DFT results

## P6_3/mmc AuSn(10-11) deposited on Pm-3m BaSnO3(100)
r2SCAN+rVV10 results
remark: this method failed a lab check: work of separation
ideal work of separation (W_sep): 1.39 J/m^2